Calculated properties

r²SCAN predicts that triclinic Ga7Ti(BF4)8 [P1] has a mean atomic volume of 15.5 Å³ per atom.